First-principles data

Calculations on NO(ads) on β-Si₃N₄(0001), surface termination 6.0 OH/nm² + 6.0 NH/nm² (associative (non-dissociative) adsorption at 0.67 nm⁻²) with r2SCAN+rVV10 (remark: not checked against measurements; the surface is metastable, as it has a lower form) yield an electronic adsorption energy ΔE_ads, exothermic negative of -0.23 eV.
With r2SCAN on r2SCAN+rVV10 geometries, we obtain for the adsorbed product of the step OH* + EtOH → OEt* + H2O on hydroxylated (001) surface of anatase TiO₂ with 4.7 terminal OH groups per nm² (surface concentration Γ = 0.78 nm⁻²) (remark: the real surface's full reconstruction is left out; the product may have lower forms) a vacuum level with the adsorbate relative to that of the adsorbate-free surface of -0.22 eV.
Calculations on the aqueous equilibrium [Ta(C4H3O6)(OH)3]⁻ + H2O ⇌ [Ta(C4H3O6)(OH)4]²⁻ + H⁺ (ligand, in any protonation state: L-tartrate) with r2SCAN-D4/SMD//B3LYP-D4 with no outer waters and a literature proton hydration energy (remark: the same calculation in ωB97M-V/SMD missed its lab check; the method's mean absolute error on like measurements is 4.0 log units) yield a dissociation constant (pKa, 25 °C) of 9.2.
Calculations on O interstitial near the interface of a-Al₂O₃ and the (2̄01) face of β-phase Ga₂O₃ (a-Al₂O₃ side, 3.1 Å from interface 1, nearest neighbors 2 Al and 1 O (q = +2), 3 Al (q = -2)) with r2SCAN (remark: one site in one model; a metastable level in HSE06; its depth differs with its charge; the same calculation in HSE06 missed its lab check) yield a (0/-1) charge-state transition level above the valence-band edge of β-Ga₂O₃ of 2.19 eV and a (-1/-2) charge-state transition level above the valence-band edge of β-Ga₂O₃ of 1.82 eV.
Calculations on the aqueous equilibrium [Al(C3H2O4)2(H2O)2]⁻ + C3H2O4²⁻ ⇌ [Al(C3H2O4)3]³⁻ + 2 H2O (ligand, in any protonation state: malonate) with ωB97M-V/C-PCM//B3LYP-D4 with no outer waters (remark: the same calculation in ωB97M-V/SMD missed its lab check) yield a binding constant expressed as log10 K at 25 °C of 16.7.
With CCSD(T)//ωB97X-D3(BJ), we obtain for the vapor-phase conversion of HfH₂Cl₂ and BH₃ into HfH₃Cl and BH₂Cl by exchange of ligands (remark: not checked against measurements) a ΔH_rxn at 298 K of 125.0 kJ/mol.
With BEEF-vdW on rescaled rev-vdW-DF2 geometries, we obtain for bulkward diffusion of H at tetragonal-phase MoSi₂(110) (Mo/Si termination) (hydrogen at 1.9 atoms per nm², moving from its lowest energy minimum at depths up to 2.15 Å to its lowest at depths of 2.15 to 4.3 Å) (remark: not checked against measurements) a zero-point-exclusive overall barrier height of 0.59 eV.
With HSE06-D3(BJ) on r2SCAN+rVV10 geometries, we obtain for one F atom on free-standing monolayer h-BN with a four-atom hole (one N and its three neighbours) (remark: r2SCAN+rVV10 missed the one such barrier measured; bonds of the sheet break open; partly strain, at r2SCAN+rVV10's lattice constant) a transition-state energy E_TS for penetration (isolated-atom reference) of -2.83 eV, a transition-state energy for passing through the sheet, relative to ½ F₂ of -2.07 eV and an energy relative to an adatom on the pristine sheet, at the transition state for passing through of -1.75 eV.
Calculations on C in an interstitial position in Ge (germanium) (at the measured lattice, charge +1, spin 1/2, about C2v symmetry, nucleus: Ge with 4 Ge at 2.39 to 2.45 Å, 3.53 Å from the atom with the most spin, mean of 2 alike) with HSE06 (remark: the isotropic part lacks core polarization) yield an a_iso(⁷³Ge) of -12.2 MHz and an anisotropic ⁷³Ge hyperfine coupling constant b (A∥ = a + 2b) of -2.54 MHz.
With RPBE//r2SCAN+rVV10, we obtain for the removal of one surface atom as RhCl3(g) on initially bare Rh(100), after adsorbing 13.9 Cl per nm² (1.15 nm² cell) (remark: not checked against measurements; a rebuilt layer, which a real surface needn't reach; an upper bound; its electronic state is in doubt; r2SCAN+rVV10's magnetism here may be an artefact) an energy required for removal at the least strongly held site found, any ligands being taken from the surface of 1.35 eV.
Calculations on vacancy-compensated Na-doped Pca2₁ HfO₂, Na on 6.25% of cation sites and vacancies on 4.69% of O sites (zero stress, single Hf₃₀Na₂O₆₁ SQS, homogeneous polarization switching via Pbcm, O ions crossing the cation planes) with HSE06 on r2SCAN+rVV10 geometries yield a computed E_gap (at the transition state) of 4.96 eV.
With PBEsol, we obtain for the band of the Hf-Cl stretch of Cl bonded to Hf and Ir (one mode per cell) at the reacting site after the step HfCl4 → HfCl3* + Cl* on bare Ir(111) surface (1.0 nm² surface cell) (remark: not checked against measurements; the product may have lower forms) an integrated IR absorption intensity per cell, polarised along the surface normal of 0.4 km/mol.